Simulation summary

| compound | case | method | mean length of the C-W bonds to the surface [Å] | mean Bader charge of a molecule's largest adsorbed fragment [e] | change in the cell's dipole moment from the uninhibited surface (positive if its positive end points outward) [e Å] |
|---|---|---|---|---|---|
| bare tungsten(110) | full inhibitor layer of 1-hexene (bound by BuCHCH2 → C6H11* + ½ H2), 1.48 nm² surface unit cell, packing density 3.4 molecules/nm² | r²SCAN+rVV10 | 2.35 | -1.00 | 1.58 |